Simulation summary

AlPtMn (space group P6_3/mmc) by MACE-MPA-0 (machine-learned potential) → volume 15 Å³/atom
Bi2CuRb5 (space group R-3m) by AM05 → volume 42 Å³/atom
HfTi2Si3 (space group C2) by r²SCAN → volume 16 Å³/atom
Ti3Te4 (space group C2/m) by MACE-MPA-0 (machine-learned potential) → volume 25 Å³/atom
Cu3La3Mg3As2P4 (space group Cm) by HSE → volume 21 Å³/atom
HfPd4Au4 (space group I4/mmm) by GGA-PBEsol → volume 16 Å³/atom
Pd2BaP4 (space group I4/mmm) by HSE → volume 20 Å³/atom
Co4Zr3Mg (space group C2/m) by GGA-PBEsol → volume 15 Å³/atom
Al4GaAs4Sb (space group C2) by GFN1-xTB (tight binding) → volume 23 Å³/atom
AlInN2 (space group Pna2_1) by GGA-PBEsol → volume 13 Å³/atom
AlAgSr2 (space group P2_1/m) by PET-OMAD-S (machine-learned potential) → volume 32 Å³/atom
PdV4Ta4 (space group Cm) by HSE → volume 16 Å³/atom
Mn3LaGe2 (space group P6_3/mmc) by GGA-PBEsol → volume 17 Å³/atom
Sn2Cu2La3 (space group Immm) by GGA-PBEsol → volume 26 Å³/atom
Pb4STeSe2 (space group P4/mmm) by r²SCAN → volume 30 Å³/atom
ScV3Ir12 (space group Im-3m) by PET-OMat-S (machine-learned potential) → volume 14 Å³/atom
Al4AgNi3 (space group Im-3m) by HSE → volume 13 Å³/atom
SnPd2 (space group P-62m) by r²SCAN → volume 17 Å³/atom
SnAuPd3Sr2Ge3 (space group Cm) by PET-OMAD-S (machine-learned potential) → volume 21 Å³/atom
ZnAuMg2Ba (space group I4mm) by GGA-PBEsol → volume 25 Å³/atom
AuCuRbCsCl6 (space group I-4m2) by GGA-PBEsol → volume 26 Å³/atom
Co2MnGe (space group Cmmm) by GGA-PBEsol → volume 11 Å³/atom
Cd6SSe4Te (space group C2) by r²SCAN → volume 29 Å³/atom
AgNi3CoNb (space group R3m) by GGA-PBEsol → volume 12 Å³/atom